Computed values

anorpiment (arsenic(III) sulfide)
functional: G0W0 from r2SCAN (with r2SCAN's spin-orbit coupling added)
calculated spin-orbit-corrected G0W0 minimum direct gap: 3.22 eV
calculated direct QP gap minus fundamental QP gap (G_0W_0, SOC included): 0.24 eV

ordered ZnSe0.8S0.2 (I-4, #82)
functional: G0W0 from r2SCAN (with r2SCAN's spin-orbit coupling added)
calculated spin-orbit-corrected G0W0 minimum direct gap: 2.80 eV
calculated direct QP gap minus fundamental QP gap (G_0W_0, SOC included): 0.00 eV

scandium tungsten oxide (Sc2WO6) (P42/mnm, #136)
functional: G0W0 from r2SCAN (with r2SCAN's spin-orbit coupling added)
calculated spin-orbit-corrected G0W0 minimum direct gap: 4.10 eV
calculated direct QP gap minus fundamental QP gap (G_0W_0, SOC included): 0.00 eV

theta-Al2O3 (C2/m)
functional: G0W0 from r2SCAN
calculated spin-orbit-corrected G0W0 minimum direct gap: 8.44 eV
calculated direct QP gap minus fundamental QP gap (G_0W_0, SOC included): 0.37 eV

phosphorus (P) (C2/m, #12)
functional: G0W0 from r2SCAN
calculated spin-orbit-corrected G0W0 minimum direct gap: 4.64 eV
calculated direct QP gap minus fundamental QP gap (G_0W_0, SOC included): 0.37 eV

perfluoroethane (C2F6) (C2/m, #12)
functional: G0W0 from r2SCAN
calculated spin-orbit-corrected G0W0 minimum direct gap: 14.97 eV
calculated direct QP gap minus fundamental QP gap (G_0W_0, SOC included): 0.73 eV

Br4CsNbS (C2, #5)
functional: G0W0 from r2SCAN (with r2SCAN's spin-orbit coupling added)
calculated spin-orbit-corrected G0W0 minimum direct gap: 3.53 eV
calculated direct QP gap minus fundamental QP gap (G_0W_0, SOC included): 0.15 eV

silver magnesium gallium telluride (AgMgGaTe3) (Cm, #8)
functional: G0W0 from r2SCAN (with r2SCAN's spin-orbit coupling added)
calculated spin-orbit-corrected G0W0 minimum direct gap: 1.19 eV
calculated direct QP gap minus fundamental QP gap (G_0W_0, SOC included): 0.00 eV

STe2Zn3 (Cc, #9)
functional: G0W0 from r2SCAN (with r2SCAN's spin-orbit coupling added)
calculated spin-orbit-corrected G0W0 minimum direct gap: 2.43 eV
calculated direct QP gap minus fundamental QP gap (G_0W_0, SOC included): 0.00 eV

zinc beryllium telluride (ZnBeTe2) (P-4m2, #115)
functional: G0W0 from r2SCAN (with r2SCAN's spin-orbit coupling added)
calculated spin-orbit-corrected G0W0 minimum direct gap: 2.98 eV
calculated direct QP gap minus fundamental QP gap (G_0W_0, SOC included): 0.24 eV

calcium indium fluoride (CaInF5) (C2/c, #15)
functional: G0W0 from r2SCAN (with r2SCAN's spin-orbit coupling added)
calculated spin-orbit-corrected G0W0 minimum direct gap: 8.71 eV
calculated direct QP gap minus fundamental QP gap (G_0W_0, SOC included): 0.00 eV

yttrium hafnium fluoride (YHfF7) (P21, #4)
functional: G0W0 from r2SCAN (with r2SCAN's spin-orbit coupling added)
calculated spin-orbit-corrected G0W0 minimum direct gap: 11.64 eV
calculated direct QP gap minus fundamental QP gap (G_0W_0, SOC included): 0.03 eV

Cd5Te4Se (R3m)
functional: G0W0 from r2SCAN (with r2SCAN's spin-orbit coupling added)
calculated spin-orbit-corrected G0W0 minimum direct gap: 1.19 eV
calculated direct QP gap minus fundamental QP gap (G_0W_0, SOC included): 0.00 eV

ordered GeTe0.75Se0.25 (P2/c, #13)
functional: G0W0 from r2SCAN (with r2SCAN's spin-orbit coupling added)
calculated spin-orbit-corrected G0W0 minimum direct gap: 0.51 eV
calculated direct QP gap minus fundamental QP gap (G_0W_0, SOC included): 0.01 eV

B2GaO6Sc (R-3, #148)
functional: G0W0 from r2SCAN (with r2SCAN's spin-orbit coupling added)
calculated spin-orbit-corrected G0W0 minimum direct gap: 8.02 eV
calculated direct QP gap minus fundamental QP gap (G_0W_0, SOC included): 0.20 eV

defect chalcopyrite mercury gallium selenide
functional: G0W0 from r2SCAN (with r2SCAN's spin-orbit coupling added)
calculated spin-orbit-corrected G0W0 minimum direct gap: 1.96 eV
calculated direct QP gap minus fundamental QP gap (G_0W_0, SOC included): 0.00 eV

TlSeS (C2)
functional: G0W0 from r2SCAN (with r2SCAN's spin-orbit coupling added)
calculated spin-orbit-corrected G0W0 minimum direct gap: 1.81 eV
calculated direct QP gap minus fundamental QP gap (G_0W_0, SOC included): 0.31 eV

Mg3STe2 (P3m1, #156)
functional: G0W0 from r2SCAN (with r2SCAN's spin-orbit coupling added)
calculated spin-orbit-corrected G0W0 minimum direct gap: 3.20 eV
calculated direct QP gap minus fundamental QP gap (G_0W_0, SOC included): 0.00 eV

MgGa2SnN4 (I-42m)
functional: G0W0 from r2SCAN (with r2SCAN's spin-orbit coupling added)
calculated spin-orbit-corrected G0W0 minimum direct gap: 2.62 eV
calculated direct QP gap minus fundamental QP gap (G_0W_0, SOC included): 0.00 eV

AgZn2InTe4 (I-4)
functional: G0W0 from r2SCAN (with r2SCAN's spin-orbit coupling added)
calculated spin-orbit-corrected G0W0 minimum direct gap: 1.24 eV
calculated direct QP gap minus fundamental QP gap (G_0W_0, SOC included): 0.00 eV

SiTe3Tl3 (P-1, #2)
functional: G0W0 from r2SCAN (with r2SCAN's spin-orbit coupling added)
calculated spin-orbit-corrected G0W0 minimum direct gap: 1.53 eV
calculated direct QP gap minus fundamental QP gap (G_0W_0, SOC included): 0.02 eV

ordered Hg0.2Cd0.8Te (I-4, #82)
functional: G0W0 from r2SCAN (with r2SCAN's spin-orbit coupling added)
calculated spin-orbit-corrected G0W0 minimum direct gap: 1.12 eV
calculated direct QP gap minus fundamental QP gap (G_0W_0, SOC included): 0.00 eV

C18S2F10 (P-1)
functional: G0W0 from r2SCAN
calculated spin-orbit-corrected G0W0 minimum direct gap: 4.05 eV
calculated direct QP gap minus fundamental QP gap (G_0W_0, SOC included): 0.00 eV

ordered InAs0.5P0.5 (P-4m2, #115)
functional: G0W0 from r2SCAN (with r2SCAN's spin-orbit coupling added)
calculated spin-orbit-corrected G0W0 minimum direct gap: 0.83 eV
calculated direct QP gap minus fundamental QP gap (G_0W_0, SOC included): 0.00 eV

Al2GeS6Sn (Fdd2, #43)
functional: G0W0 from r2SCAN (with r2SCAN's spin-orbit coupling added)
calculated spin-orbit-corrected G0W0 minimum direct gap: 2.74 eV
calculated direct QP gap minus fundamental QP gap (G_0W_0, SOC included): 0.00 eV

lithium nitrate (LiNO3) (R-3c, #167)
functional: G0W0 from r2SCAN
calculated spin-orbit-corrected G0W0 minimum direct gap: 7.73 eV
calculated direct QP gap minus fundamental QP gap (G_0W_0, SOC included): 0.42 eV

calcium hafnium selenide (Ca6HfSe8) (Fm-3m, #225)
functional: G0W0 from r2SCAN (with r2SCAN's spin-orbit coupling added)
calculated spin-orbit-corrected G0W0 minimum direct gap: 3.39 eV
calculated direct QP gap minus fundamental QP gap (G_0W_0, SOC included): 0.00 eV

double perovskite Ba2O6SbY
functional: G0W0 from r2SCAN (with r2SCAN's spin-orbit coupling added)
calculated spin-orbit-corrected G0W0 minimum direct gap: 6.34 eV
calculated direct QP gap minus fundamental QP gap (G_0W_0, SOC included): 0.00 eV

cubic Sc2O3 (Ia-3)
functional: G0W0 from r2SCAN
calculated spin-orbit-corrected G0W0 minimum direct gap: 6.48 eV
calculated direct QP gap minus fundamental QP gap (G_0W_0, SOC included): 0.00 eV

PdSSe (P212121, #19)
functional: G0W0 from r2SCAN (with r2SCAN's spin-orbit coupling added)
calculated spin-orbit-corrected G0W0 minimum direct gap: 1.62 eV
calculated direct QP gap minus fundamental QP gap (G_0W_0, SOC included): 0.59 eV

ScRhTe (F-43m)
functional: G0W0 from r2SCAN (with r2SCAN's spin-orbit coupling added)
calculated spin-orbit-corrected G0W0 minimum direct gap: 0.71 eV
calculated direct QP gap minus fundamental QP gap (G_0W_0, SOC included): 0.00 eV

Lu2MgTe4 (Fd-3m)
functional: G0W0 from r2SCAN (with r2SCAN's spin-orbit coupling added)
calculated spin-orbit-corrected G0W0 minimum direct gap: 1.70 eV
calculated direct QP gap minus fundamental QP gap (G_0W_0, SOC included): 0.00 eV